Calculated properties

monoclinic GeAs2Te4 in C2/m was studied in vdW-DF3-opt2, where its net magnetic moment μ equals 0.0 μB per atom.

hexagonal Gd3CoGa5 in P-62m was studied in DFT-r2SCAN, where its net magnetic moment μ equals 0.0 μB per atom.

Within DFT-r2SCAN, trigonal Dy4MgBi5 in P3m1 (remark: 4f moments left out) is found to have a net magnetic moment μ of 0.0 μB per atom.

Within DFT-r2SCAN, rhombohedral Lu2ThPd2 in R-3 is found to have a net magnetic moment μ of 0.0 μB per atom.

orthorhombic Rb3FeO4 in Fmm2 was studied in r2SCAN+U, where its net magnetic moment μ equals 0.0 μB per atom.

Within DFT-PBE, monoclinic KBF4 in Cc is found to have a net magnetic moment μ of 0.0 μB per atom.

Within DFT-r2SCAN, tetragonal AgAuF4 in P4/mbm is found to have a net magnetic moment μ of 0.0 μB per atom.

As measured, Fe3P (I-4) has a saturation moment per atom of 1.44 μB (saturation, extrapolated). Within DFT-PBE, orthorhombic Fe3P in Pnma is found to have a net magnetic moment μ of 1.4 μB per atom.